Simulation summary

crystal; space group; functional; remark; result; observed
K2 Mo1 O4; C2/m; HSE06; -; calculated minimum vertical gap between the valence and conduction bands 6.03 eV; -
Cs2 Hg3 Te4; P4₂/mbc; HSE06; -; calculated minimum vertical gap between the valence and conduction bands 1.99 eV; -
Pb4 Sr3 Te7; R3; HSE06; -; calculated minimum vertical gap between the valence and conduction bands 2.21 eV; -
Dy2 O3; R-3c; r2SCAN; 4f levels left out; calculated minimum vertical gap between the valence and conduction bands 5.07 eV; Dy2 O3 (Ia-3): band gap 5.0 eV
Cr1 F3; R-3; r2SCAN+U; -; calculated minimum vertical gap between the valence and conduction bands 3.58 eV; -
F6 Ta1 Tl1; R-3m; HSE06; -; calculated minimum vertical gap between the valence and conduction bands 6.32 eV; -
Cs2 Hf1 Se1 Te2; C222₁; HSE06; -; calculated minimum vertical gap between the valence and conduction bands 2.03 eV; -
SbAsBr5F3; P-1; r2SCAN+D4; -; calculated minimum vertical gap between the valence and conduction bands 1.34 eV; -
Ag3 K3 P2; R-3m; HSEsol; -; "calculated minimum vertical gap between the valence and conduction bands 1.75 eV; density ρ 4.02 g/cm^3; ΔE vs. competing phases -47 meV atom⁻¹"; -
Ta1 Te4 Tl3; I-43m; PBE0; -; "calculated minimum vertical gap between the valence and conduction bands 2.82 eV; density ρ 7.28 g/cm^3"; -
Na2 O2; I-4m2; r2SCAN; -; calculated minimum vertical gap between the valence and conduction bands 1.57 eV; -
Pt1 Rb2 Se2; Immm; r2SCAN+rVV10; -; calculated minimum vertical gap between the valence and conduction bands 1.88 eV; -